Al$_{0.85}$Sc$_{0.15}$O$_{0.6}$N$_{0.6}$ glass; r²SCAN+rVV10 (remark: a learned potential made the glass); mass density 3.12 g cm⁻³